Task: estimate the r2SCAN+rVV10 on rev-vdW-DF2 geometries result for an ordered monolayer of the aminosilane C15H35NSi (O-H* + R-SiMe2(NMe2) → O-SiMe2R* + HNMe2, R = undecyl) on hydroxyl-terminated α-Al₂O₃(0001) (bridging OH, 15.3 nm⁻²) (remark: not checked against measurements; a small difference, which magnifies errors).
Answer: ΔE_rxn per additional molecule for a coverage change from 2.04 to 2.56 nm⁻² (exothermic if negative) -1.3 eV and ΔE_rxn per additional molecule for a coverage change from 2.56 to 3.41 nm⁻² (exothermic if negative) 2.1 eV

Q: What does HSE06-D3(BJ)//r2SCAN+rVV10 with a CCSD(T) cluster correction give for the etch step (*Si)(*SiH)2SiCl + HCl(g) → (*Si)(*SiH)SiCl2 + *SiH2 (HCl breaking the Si-Si chain bond) on Si(110) with a monolayer of H (one on each outermost Si atom) (1.25 nm² cell) (remark: not checked against measurements)?
A: The ΔE_ads prior to reaction (< 0 when bound) is -0.18 eV and the ΔE_rxn from isolated reactants to product is 0.89 eV.

Task: estimate the HSE06 on r2SCAN+rVV10 geometries result for (Sc_Al, O_N) defect pair at the 180° domain wall parallel to (21-30) in hexagonal wurtzite AlN (an IDB* with a kink every 2½ cells, whose step moves those kinks, charge +1, defect at (0.333, 0.667, 0) and (0.333, 0.667, 0.5) of the non-polar parent's cell, one defect per 82 Å² of wall) (remark: not checked against measurements; uncorrected for its images' field, which can attract the wall).
Answer: E_b to the domain wall (positive if attractive) 0.157 eV and magnitude of the energy change of the defect from one domain to the other 0.289 eV

Q: What does r2SCAN-D4//ωB97X-D3(BJ) give for the gas-phase electron-impact dissociative ionization Pt(CO) + e⁻ → CO⁺ + Pt + 2e⁻ (remark: not checked against measurements; includes a large, rough spin-orbit shift; a ground state's spin is unsure)?
A: The thermochemical threshold at 0 K is 17.17 eV.

Q: What does ωB97M-V//ωB97X-D3(BJ) give for the gas-phase dissociative ionization e⁻ + PdCp(NH2) → PdCp + NH2⁺ + 2 e⁻ (remark: not checked against measurements; a structure keeps a stray imaginary mode)?
A: The thermochemical threshold at 0 K is 13.18 eV.

Task: estimate the r2SCAN+rVV10 result for 12.5 cat.% Al + 6.25 cat.% Si co-doped tetragonal ZrO₂ (P42/nmc) with compensating O vacancies on 3.12% of O sites (stress-free, one quasi-random Zr26Al4Si2O62 cell).
Answer: average Born effective charge of Al 3.26 e, average Born effective charge of Zr 5.28 e, average Born effective charge of Si 3.68 e and average Born effective charge of O -2.54 e

Task: estimate the PBEsol result for the Σ17 (334)[1-10] symmetric tilt grain boundary in rock-salt MgO (remark: from thin grains and few k-points, so it can be tenths of an eV off).
Answer: highest occupied level minus bulk valence band maximum 0.48 eV and lowest unoccupied level relative to the bulk conduction band minimum -0.78 eV

Q: What does rev-vdW-DF2 give for the reaction SiHCH2CHCH2* → CH2CHCH2* + SiH* on Si-terminated PtSi(011) (axes b < a < c) (remark: the saddle has no imaginary mode on a rigid slab)?
A: The carbon-silicon distance in the activated complex (bond being broken) is 2.91 Å, the transition-state net Bader charge of the adsorbate is 0.01 e and the zero-point energy contribution to the forward activation barrier is -0.04 eV.

Q: What does transition-state theory with Eckart tunneling on ωB97M-V//ωB97X-D3(BJ) give for the formation of Nb(N(CH₃)₂)4(SiH₃) and HN(CH₃)₂ from Nb(N(CH₃)₂)5 and SiH₄ in the gas phase (remark: not checked against measurements)?
A: The log10 of the high-pressure-limit rate constant (cm³ molecule⁻¹ s⁻¹) at 100 °C is -31.7, the log10 of the high-pressure-limit rate constant (cm³ molecule⁻¹ s⁻¹) at 200 °C is -28.0, the log10 of the high-pressure-limit rate constant (cm³ molecule⁻¹ s⁻¹) at 300 °C is -25.5 and the log10 of the high-pressure-limit rate constant (cm³ molecule⁻¹ s⁻¹) at 400 °C is -23.7.

Task: estimate the r2SCAN+rVV10 result for the band of the symmetric C-H stretch of CH3 bonded to Si (3 modes per cell) at the reacting site after the step O-H* + SiMe3(NMe2) → O-SiMe3* + HNMe2 on SiO₂ (amorphous, dried, strained and exposed Si sites, 1.4 free OH/nm²) (1.5 nm² cell) (remark: one small patch, and a learned potential made the glass; the product may have lower forms).
Answer: mean bond length ⟨r⟩ of the stretching bonds 1.094 Å and Cartesian interatomic force constant along the bond 30.0 eV/Å²

Q: What does B2GP-PLYP-D3(BJ)//ωB97X-D3(BJ) give for the gas-phase dissociative ionization e⁻ + BMe2(OCH2CF3) → BMe2⁺ + OCH2CF3 + 2 e⁻ (remark: not checked against measurements)?
A: The thermochemical threshold at 0 K is 11.88 eV.

Task: estimate the r2SCAN result for a Fe dopant on a Ti site in C54-TiSi₂ (remark: not checked against measurements).
Answer: algebraically smallest eigenvalue of P_ij, the elastic dipole tensor (positive if the crystal expands) -7.5 eV, P_2, elastic dipole tensor eigenvalue with P_1 ≤ P_2 ≤ P_3 (positive for expansion) -6.4 eV and largest principal value of the elastic dipole tensor (positive for lattice expansion) -4.5 eV

Q: What does ωB97X-D3(BJ) give for an intermediate in the gas-phase oxidative addition of SiH₂Cl₂ to RhCl(PF₃) to give RhH(SiHCl₂)Cl(PF₃) (triplet, with both the old and the new bonds)?
A: The ΔS(298 K, 1 bar) relative to separated reactants is -152.8 J/(mol K), the length of the additional Rh-Cl bond between the two reactants is 2.68 Å, the bond order (Mayer) of the additional Rh···Cl bonding interaction between the reactants is 0.30, the Σq_Hirshfeld (atoms of reactant 1) is -0.09 e and the spin density summed over the first reactant's atoms is 1.80.

Task: estimate the a mean-field microkinetic model on RPBE//rev-vdW-DF2 (worse than guessing on published processes) result for thermal rhodium ALD on Rh(211) with CpRh(ethylene)2 pulsed first and N₂H₄ second (doses: 10 Pa for 2 s then 100 Pa for 10 s, with 5 s purges) (remark: this model missed its lab check; every site acts as a step edge in the model; the precursor already loosens a ligand as it lands; the model has no sink for the precursor's carbon, so any that stays limits growth; no growth of Rh, with solid C favoured; that may be false, as this functional puts deposition too far uphill; not yet steady).
Answer: net growth per cycle (GPC) of Rh at 200 °C 0.0063 atoms/nm²

Task: estimate the HSE06 on r2SCAN geometries result for a Ga atom (bonded to 4 O at 1.81 to 1.92 Å) in amorphous Ga-Zn oxide (Ga:Zn = 2:1) (defect-free, quenched sample 2) (remark: such values missed their lab check; a learned potential made the glass).
Answer: ⁷¹Ga quadrupole coupling C_Q (eQV_zz/h) 12.1 MHz

Q: What does HSE06 on r2SCAN geometries give for a Ga atom (neighbours O at 1.81, 1.82 and 1.83 Å; nearest metal In at 3.14 Å; 1.89 Å from the defect) at an O vacancy (charge +1; the missing O was bonded to 2 In and 1 Ga; nearest metals Ga at 1.9 Å, In at 2.0 Å, In at 2.5 Å, Ga at 3.3 Å and In at 3.7 Å) in low-density amorphous InGaZnO₄ (4.75 g/cm³) (remark: a learned potential made the glass; this form is never the stable one in HSE06)?
A: The s-channel spin population in the atom's projector augmented-wave sphere is 0.026 electrons, the p-electron spin moment of the atom within its PAW sphere is 0.054 electrons and the d spin density integrated over the atom's PAW sphere is 0.014 electrons.